Calculated properties

Compound, Symmetry, Case, Method, Remark, Result
AuBi2Te, #166, -, r²SCAN, -, unit-cell edge length a 4.351 Å; lattice constant c 21.43 Å
Ca3N6W2, #139, "(101) facet, 3.8-Å-thick slab", r²SCAN+SOC, doubtful: it includes the strain energy of another functional's geometry, surface formation energy 0.98 J m-2
Na2ScAgF6, R3, "neutral Na vacancy (site 2 of 2), 30-atom cell, from the pure elements", r²SCAN+D3(BJ)-ATM, doubtful: it includes the strain energy of another functional's geometry, formation enthalpy 4.96 eV
Ir4Mg3Si, #69, -, r²SCAN+SOC, -, "near-Fermi-level density of states (DOS, window half-width ≈ 0.4 eV) 0.405 states/eV per atom"
Ir2La5O12, #12, "Mn atom occupying an Ir lattice site, substitution level 1/4", HSE12s, -, "near-Fermi-level density of states (DOS, window half-width ≈ 0.4 eV) 0.001 states/eV per atom; M_tot per cell 2 μ_B; largest atomic spin magnetic moment 2.888 μ_B"
ordered Ga3.5Al0.5N3P, #8, "neutral N vacancy (site 2 of 6), 32-atom host supercell", PBEsol, -, "near-Fermi-level density of states (DOS, window half-width ≈ 0.4 eV) 0.099 states/eV per atom"
Pb2SeSnTe2, #156, "(11-20) facet, 11.1-Å-thick slab", HISS+SOC, -, ionisation energy 4.92 eV
C4Hf4NZr4, #12, -, r²SCAN+SOC, "doubtful: the average over energy may be far from the value at the Fermi level itself, and can even change the other way", "near-Fermi-level density of states (DOS, window half-width ≈ 0.4 eV) 0.346 states/eV per atom"
Pt2Ge, P31m, -, r²SCAN, -, "near-Fermi-level density of states (DOS, window half-width ≈ 0.4 eV) 0.204 states/eV per atom"
Cd5HgSbSe5, R3, close pair, PBEsol, doubtful, M_tot per cell 0.116 μ_B; largest atomic spin magnetic moment 0.026 μ_B
CmPd3, #221, "neutral Pd atom occupying a Cm lattice site, curium-rich environment, 32 atoms per supercell", r²SCAN, -, formation enthalpy 5.24 eV
Al5CuNi2Ti2, #127, -, r²SCAN, -, V/N 14.2 Å³/atom